{"compound": "CMn2Sc2Si2(100) surface", "space_group": "I4/mmm, no. 139", "system": "9.4 Å thin film", "method": "r²SCAN", "specific surface energy [J/m2]": 1.6}
{"compound": "AgAl2Ti(100) surface", "space_group": "I-4m2, no. 119", "system": "3.9 Å thin film", "method": "GGA-PBEsol", "specific surface energy [J/m2]": 1.8}